GaAlN2 [R3m], R3m order with 25% unlike pairs
functional: SevenNet-0 (machine-learned potential)
energy relative to the R3m order with 38% unlike pairs: 2.999 meV/atom